Computed values

amorphous As2Se3, reaction As-As + HCl → As-Cl + H-As of one molecule with one As-As bond, at one 2.52 Å bond picked as typical, with the attacked As bonded to 2 Se and 1 As, and the leaving As to 2 Se and 1 As at angles of 93° and 106° to the bond, in the product
functional: r2SCAN+rVV10
remark: a learned potential made the glass
Bader effective charge of the As being attacked: 0.69 e
Bader charge on the leaving As atom: 0.65 e
Bader charge q of the Cl from the incoming molecule: -0.53 e
q$_{Bader}$(transferred H): -0.22 e